DFT results

crystal  symmetry  case  method  remark  maximum zone-center phonon frequency (no LO-TO splitting) [1/cm]
SnTaNbO6  Cm, no. 8  +1% biaxial strain in the (001) plane, other dimensions held  SevenNet-l3i5 (machine-learned potential)  without LO-TO splitting  801
Pb2SnBr6  R-3m, no. 166  at 2 GPa  rVV10  without LO-TO splitting  165